When MnMgF6 (R-3, #148) is calculated with r2SCAN with spin–orbit coupling, the Mn orbital magnetic moment (spin quantization axis along c) is -0.017 Bohr magnetons and the μ_orb of Mn (spins ∥ a) is -0.017 Bohr magnetons.
When FeMnB3 (Cmcm, #63) is calculated with r2SCAN with spin–orbit coupling, the Mn orbital magnetic moment (spin quantization axis along c) is 0.005 Bohr magnetons, the Fe orbital magnetic moment (spin quantization axis along c) is 0.040 Bohr magnetons, the orbital moment of Mn with magnetisation in the [1 0.71 0] direction is 0.001 Bohr magnetons and the orbital moment of Fe with magnetisation in the [1 0.71 0] direction is 0.033 Bohr magnetons.